First-principles data

orthorhombic BaMgF4 (barium magnesium tetrafluoride) in Cmc2_1, temperature: 300, mass of: Ba, mass: 40.1
functional: Boltzmann equation in r²SCAN, with Ba's mass set to 40.1
mean lattice thermal conductivity at 300 K by the Boltzmann equation in r2SCAN, with one element's mass changed: 2.23 W/(m K)
lattice thermal conductivity in its best direction at 300 K by the Boltzmann equation in r2SCAN, with one element's mass changed: 2.71 W/(m K)
lattice thermal conductivity in its worst direction at 300 K by the Boltzmann equation in r2SCAN, with one element's mass changed: 1.60 W/(m K)
ratio of the best direction's lattice thermal conductivity to the worst's at 300 K by the Boltzmann equation in r2SCAN, with one element's mass changed: 1.69
mean lattice thermal conductivity with one isotope of each element at 300 K by the Boltzmann equation in r2SCAN, with one element's mass changed: 2.23 W/(m K)
mean width of the phonons, as a share of their frequency, at 300 K by the Boltzmann equation in r2SCAN, with one element's mass changed: 5.52 %

orthorhombic Ir2 Nb1 Ti3 in Cmmm
functional: DFT (r2SCAN)
calculated band gap: 0.0 eV